First-principles data

crystal & symmetry & system & functional & bulk elastic modulus [GPa] \\
\hline
MgCdSi2P4 & I-4 & - & HISS & 88 \\
Sc4GeO8 & C2/m & - & rigid-ion Morse (force field) & 133 \\
CaIrRuSi2 & I-4m2 & - & DFT (PBEsol) & 142 \\
MgHg2Zn3Te6 & P3m1 & - & DFT (PBEsol) & 44 \\
MgZrRuRh & F-43m & - & HSEsol & 177 \\
Al2B2P3Sb & R3m & - & DFT (PBEsol) & 99 \\
Sc6Sn2N & Fm-3m & - & SevenNet-0 (machine-learned potential) & 83 \\
Mg2Y3Sn & P-3m1 & - & PET-OMAD-S (machine-learned potential) & 49 \\
LiTaNb2O8 & Cm & - & DFT (PBEsol) & 124 \\
Li2ZnSnSe2Te2 & C2 & - & DFT (PBEsol) & 33 \\
Sc2BiSe & R-3m & - & PET-MAD-S 1.6 (machine-learned potential) & 63 \\
TaWRu4Rh2 & P4/mmm & - & PET-OMat-S (machine-learned potential) & 272 \\
CaAg2Sn3 & P6/mmm & - & MACE-MPA-0 (machine-learned potential) & 44 \\
LiAlSe2 & P-3m1 & - & PET-OMAD-S (machine-learned potential) & 55 \\
SrAgIn2 & R3m & - & DFT (PBEsol) & 42 \\
WRu5 & P-62m & - & PET-OMAD-S (machine-learned potential) & 320 \\
Fr2Ag3Au3S4 & P-1 & - & DFT (PBEsol) & 12 \\
MgMoN2 & P63/mmc & at 3 GPa & PET-OMAD-S (machine-learned potential) & 266 \\
CoPt2Al4 & R-3m & - & DFT (PBEsol) & 171 \\
CdHgZn4S2Te4 & C222 & - & DFT (LDA) & 59 \\
TiP2O6F2 & P-3 & - & rVV10 & 30 \\
In3Al2AsSb4 & R3m & - & SevenNet-l3i5 (machine-learned potential) & 43 \\
BeCdSn2P4 & I-4 & - & PET-OMAD-S (machine-learned potential) & 69 \\
Pb2P2Te5 & P-3m1 & - & DFT (LDA) & 52 \\